Computed values

Task: estimate the PET-MAD-S 1.6 (machine-learned potential) result for B4As3Sb [Cm] (-2% biaxial strain in the (001) plane).
Answer: strain energy 10.84 meV per atom and avg. in-plane stress (+ = tension) -6.143 GPa

Task: estimate the PET-OMat-S (machine-learned potential) result for Au2Br3 [R-3c] (remark: without LO-TO splitting).
Answer: top zone-centre optical mode 152 cm^-1

Q: What does PBEsol give for HfPt6Si6 [P6/mmm]?
A: The a is 5.458 angstrom, the unit-cell parameter c is 7.720 angstrom, the theoretical density is 12.65 g/cm^3, the ⟨d_NN⟩ is 2.492 angstrom, the smallest first-neighbour distance of hafnium is 2.649 angstrom and the maximum distance from Hf to its first-shell neighbors is 2.649 angstrom.

Task: estimate the GLLB-SC result for CuAu-ordered AlInAs2 [P-4m2] (-0.8% uniaxial strain along [110]).
Answer: electron effective mass m* 0.09 m_0